DFT results

Calculations on the InAlP (In fraction 0.375)/AlGaAs (Al fraction 0.4375) interface, coherently strained to (001)-oriented GaAs with HSE06 with spin–orbit coupling yield a conduction-band offset (Al0.4375Ga0.5625As minus In0.375Al0.625P) of 0.338 eV, a valence-band offset (In0.375Al0.625P minus Al0.4375Ga0.5625As) of -0.564 eV, a calculated band gap of In0.375Al0.625P of 2.141 eV and a calculated band gap of Al0.4375Ga0.5625As of 1.916 eV.

With a dielectric-dependent hybrid with spin–orbit coupling, we obtain for the β-AlGaO3/β-Al0.5In0.25Ga1.25O3 interface, coherently strained to (001)-oriented β-Al0.5Ga1.5O3 a conduction-band offset (β-Al0.5In0.25Ga1.25O3 minus β-AlGaO3) of -0.755 eV, a calculated band gap of β-AlGaO3 of 6.190 eV and a calculated band gap of β-Al0.5In0.25Ga1.25O3 of 5.241 eV.

With HSE06 with spin–orbit coupling, we obtain for the Zn0.25Cd0.75S0.5Te0.5/Cd0.9375Mg0.0625S0.75Te0.25 interface, coherently strained to (001)-oriented GaSb a conduction-band offset (Cd0.9375Mg0.0625S0.75Te0.25 minus Zn0.25Cd0.75S0.5Te0.5) of -0.217 eV, a valence-band offset (Zn0.25Cd0.75S0.5Te0.5 minus Cd0.9375Mg0.0625S0.75Te0.25) of 0.247 eV, a calculated band gap of Zn0.25Cd0.75S0.5Te0.5 of 1.455 eV and a calculated band gap of Cd0.9375Mg0.0625S0.75Te0.25 of 1.485 eV.

With HSE06 with spin–orbit coupling, we obtain for the ZnCdSe (Zn fraction 0.1875)/GaSb interface, coherently strained to (110)-oriented GaSb (remark: this method failed a lab check: barrier for electrons) a conduction-band offset (GaSb minus Zn0.1875Cd0.8125Se) of 0.667 eV.

Calculations on the HgMgS (Hg fraction 0.125)/Hg0.3125Zn0.1875Cd0.5S interface, coherently strained to (001)-oriented GaAs with HSE06 with spin–orbit coupling yield a conduction-band offset (Hg0.3125Zn0.1875Cd0.5S minus Hg0.125Mg0.875S) of -1.041 eV, a valence-band offset (Hg0.125Mg0.875S minus Hg0.3125Zn0.1875Cd0.5S) of -0.763 eV, a calculated band gap of Hg0.125Mg0.875S of 3.415 eV and a calculated band gap of Hg0.3125Zn0.1875Cd0.5S of 1.611 eV.

With a dielectric-dependent hybrid with spin–orbit coupling, we obtain for the La0.5Y0.5ScO3/Ba0.5Pb0.5TiO3 interface, coherently strained to (001)-oriented SrZr0.25Ti0.75O3 (remark: this method failed a lab check: barrier for electrons) a conduction-band offset (Ba0.5Pb0.5TiO3 minus La0.5Y0.5ScO3) of -2.891 eV.

With HSE06 with spin–orbit coupling, we obtain for the Zn0.4375Mg0.5625Se0.3125Te0.6875/InAs0.25P0.4375Sb0.3125 interface, coherently strained to (110)-oriented GaSb (remark: this method failed a lab check: barrier for electrons) a conduction-band offset (InAs0.25P0.4375Sb0.3125 minus Zn0.4375Mg0.5625Se0.3125Te0.6875) of -1.122 eV.

With HSE06 with spin–orbit coupling, we obtain for the ZnCdTe (Zn fraction 0.25)/CdTe interface, coherently strained to (110)-oriented Hg0.4375Mg0.5625Te a conduction-band offset (CdTe minus Zn0.25Cd0.75Te) of -0.017 eV, a valence-band offset (Zn0.25Cd0.75Te minus CdTe) of 0.000 eV, a calculated band gap of Zn0.25Cd0.75Te of 1.282 eV and a calculated band gap of CdTe of 1.266 eV.

Calculations on the KNbO3/K0.5Ag0.5NbO3 interface, coherently strained to (001)-oriented K0.5Ag0.5NbO3 with a dielectric-dependent hybrid with spin–orbit coupling (remark: this method failed a lab check: barrier for electrons) yield a conduction-band offset (K0.5Ag0.5NbO3 minus KNbO3) of 0.075 eV.

With HSE06 with spin–orbit coupling, we obtain for the InAsP (P fraction 0.6875)/In0.8125Al0.1875As0.625P0.375 interface, coherently strained to (001)-oriented InP a conduction-band offset (In0.8125Al0.1875As0.625P0.375 minus InAs0.3125P0.6875) of 0.116 eV, a valence-band offset (InAs0.3125P0.6875 minus In0.8125Al0.1875As0.625P0.375) of -0.028 eV, a calculated band gap of InAs0.3125P0.6875 of 1.020 eV and a calculated band gap of In0.8125Al0.1875As0.625P0.375 of 1.108 eV.

Calculations on the AlGaN (Al fraction 0.625)/AlN interface, coherently strained to (10−10)-oriented AlN with HSE06 with spin–orbit coupling yield a conduction-band offset (AlN minus Al0.625Ga0.375N) of 0.550 eV, a calculated band gap of Al0.625Ga0.375N of 4.707 eV and a calculated band gap of AlN of 5.635 eV.

Calculations on the SiGe (Ge fraction 0.25)/Si interface, coherently strained to (110)-oriented Si with HSE06 with spin–orbit coupling yield a conduction-band offset (Si minus Si0.75Ge0.25) of -0.060 eV, a valence-band offset (Si0.75Ge0.25 minus Si) of 0.276 eV, a calculated band gap of Si0.75Ge0.25 of 0.907 eV and a calculated band gap of Si of 1.123 eV. In experiments on the interface of Si with Si0.75Ge0.25, the conduction band offset is 0 eV (in size, film, strained, on unstrained Si (y = 0), error 60 meV, in situ x-ray photoemission) and the valence band offset is 180 meV (Si0.75Ge0.25's edge is the higher, film, strained, on unstrained Si (y = 0), error 60 meV, in situ x-ray photoemission).